We ran LDA on Ga1 Sb5 Sc2 Y2 (space group R-3m) and found that its density of states within about 0.2 eV of the Fermi energy is 0.542 states/eV per atom.
When Cu3 Pt4 (space group R3) (uniaxially strained by -0.5% along [1-100]) is calculated with r2SCAN, the density of states within about 0.2 eV of the Fermi energy is 0.752 states/eV per atom, the total energy per atom referenced to zero strain is 0.217 meV/atom and the tension-positive uniaxial stress is -0.939 GPa.